{"compound": "monoclinic Ti₄CO₄", "space_group": "C2/m, #12", "method": "the RPA on formation and cohesion (on r2SCAN's orbitals)", "atomisation energy per atom within the random phase approximation (RPA) [eV atom⁻¹]": 6.47}